{"formula": "Cd2HgZnS4", "sg": "No. 160", "xc": "Stillinger-Weber (force field)", "arithmetic mean of the Voigt and Reuss shear moduli [GPa]": 35.00, "isotropic Young's modulus in the Voigt–Reuss–Hill (VRH) scheme [GPa]": 90.53, "C11 [GPa]": 125.6, "C12 [GPa]": 47.69, "C13 [GPa]": 45.69, "C33 [GPa]": 127.5}
{"formula": "LaAgSb", "sg": "No. 187", "xc": "PET-MAD-S 1.6 (machine-learned potential)", "arithmetic mean of the Voigt and Reuss shear moduli [GPa]": 26.60, "isotropic Young's modulus in the Voigt–Reuss–Hill (VRH) scheme [GPa]": 71.12, "νH": 0.337, "aggregate compressional wave velocity VP [km s⁻¹]": 3.794, "transverse sound velocity vt of the polycrystalline aggregate [km s⁻¹]": 1.882, "Debye temperature derived from elastic moduli [K]": 209.2}
{"formula": "Sb3ScSe2S2Te2", "sg": "No. 8", "xc": "PET-OMat-S+D3(BJ) (machine-learned potential)", "arithmetic mean of the Voigt and Reuss shear moduli [GPa]": 21.94, "isotropic Young's modulus in the Voigt–Reuss–Hill (VRH) scheme [GPa]": 55.50, "νH": 0.265}
{"formula": "HfZrTi2N2", "sg": "No. 6", "xc": "PET-MAD-S 1.6 (machine-learned potential)", "arithmetic mean of the Voigt and Reuss shear moduli [GPa]": 109.2, "isotropic Young's modulus in the Voigt–Reuss–Hill (VRH) scheme [GPa]": 272.0, "νH": 0.245, "aggregate compressional wave velocity VP [km s⁻¹]": 6.435, "transverse sound velocity vt of the polycrystalline aggregate [km s⁻¹]": 3.739, "Debye temperature derived from elastic moduli [K]": 513.2}
{"formula": "MgNiP", "sg": "P4/nmm", "xc": "PET-OMat-S (machine-learned potential)", "arithmetic mean of the Voigt and Reuss shear moduli [GPa]": 50.52, "isotropic Young's modulus in the Voigt–Reuss–Hill (VRH) scheme [GPa]": 130.8, "C11 [GPa]": 166.0, "C12 [GPa]": 62.64, "C13 [GPa]": 80.28, "C33 [GPa]": 180.2}
{"formula": "PdAuCuSn2", "sg": "No. 156", "xc": "PET-MAD-S 1.6 (machine-learned potential)", "arithmetic mean of the Voigt and Reuss shear moduli [GPa]": 18.92, "isotropic Young's modulus in the Voigt–Reuss–Hill (VRH) scheme [GPa]": 53.21, "C11 [GPa]": 122.6, "C12 [GPa]": 89.33, "C13 [GPa]": 63.78, "C33 [GPa]": 173.8}
{"formula": "LiBaAlSb2", "sg": "No. 119", "xc": "PET-OMat-S (machine-learned potential)", "arithmetic mean of the Voigt and Reuss shear moduli [GPa]": 17.27, "isotropic Young's modulus in the Voigt–Reuss–Hill (VRH) scheme [GPa]": 44.62, "C11 [GPa]": 70.69, "C12 [GPa]": 14.71, "C13 [GPa]": 22.86, "C33 [GPa]": 58.68}
{"formula": "In2Al2PSb3", "sg": "No. 25", "xc": "MACE-MPA-0 (machine-learned potential)", "arithmetic mean of the Voigt and Reuss shear moduli [GPa]": 21.99, "isotropic Young's modulus in the Voigt–Reuss–Hill (VRH) scheme [GPa]": 57.69, "largest normal-mode wavenumber at the simulation cell's Brillouin-zone center [1/cm]": 374.9, "νH": 0.311, "empirically estimated Vickers hardness [GPa]": 3.321, "aggregate compressional wave velocity VP [km s⁻¹]": 4.138}
{"formula": "TaCo2P2", "sg": "No. 164", "xc": "PET-OMat-S (machine-learned potential)", "arithmetic mean of the Voigt and Reuss shear moduli [GPa]": 87.49, "isotropic Young's modulus in the Voigt–Reuss–Hill (VRH) scheme [GPa]": 228.6, "C11 [GPa]": 294.2, "C12 [GPa]": 144.6, "C13 [GPa]": 142.9, "C33 [GPa]": 326.9}
{"formula": "ZnIn2GeO6", "sg": "No. 164", "xc": "rVV10", "arithmetic mean of the Voigt and Reuss shear moduli [GPa]": 12.32, "isotropic Young's modulus in the Voigt–Reuss–Hill (VRH) scheme [GPa]": 35.26, "C11 [GPa]": 148.0, "C12 [GPa]": 105.5, "C13 [GPa]": 59.92, "C33 [GPa]": 82.77}
{"formula": "Cs2CdGeS4", "sg": "No. 82", "xc": "MACE-MPA-0 (machine-learned potential)", "arithmetic mean of the Voigt and Reuss shear moduli [GPa]": 8.62, "isotropic Young's modulus in the Voigt–Reuss–Hill (VRH) scheme [GPa]": 22.96, "C11 [GPa]": 49.17, "C12 [GPa]": 21.18, "C13 [GPa]": 15.26, "C33 [GPa]": 22.10}
{"formula": "Na2Ag2Br3I", "sg": "No. 123", "xc": "PET-OMAD-S (machine-learned potential)", "arithmetic mean of the Voigt and Reuss shear moduli [GPa]": 11.35, "isotropic Young's modulus in the Voigt–Reuss–Hill (VRH) scheme [GPa]": 30.53, "largest normal-mode wavenumber at the simulation cell's Brillouin-zone center [1/cm]": 209.3, "νH": 0.345, "aggregate compressional wave velocity VP [km s⁻¹]": 3.058, "transverse sound velocity vt of the polycrystalline aggregate [km s⁻¹]": 1.488}